Calculated properties

TaW7 (P4/mmm) by PET-OMAD-S (machine-learned potential) → volume 16 Å³ per atom
CdZn3Se4 (R3m), +2.4% biaxial strain in the (11-20) plane by DFT (r2SCAN) → lowest optical phonon at the zone centre (negative if imaginary) 35.37 cm⁻¹
HfSnS4 (I-4) by G0W0+BSE → binding energy of the lowest direct exciton 0.419 eV, energy of the lowest bright exciton 3.034 eV, refractive index at 589 nm with excitons 2.378
PtSSe (R-3m) by rev-vdW-DF2 → volume 20 Å³ per atom